Sr3MgZrO6(01-12) surface (space group R-3c, #167) | r2SCAN | surface formation energy 1.05 J/m^2
LiGe10MoTe8Se4(0001) surface (space group P3m1, #156) | r2SCAN+rVV10 | surface formation energy 0.38 J/m^2